Computed values

Within DFT-PBEsol, TiSiO4 (C2) (under biaxial strain of +2% in the (001) plane) is found to have a volume of 20.9 Å³/atom.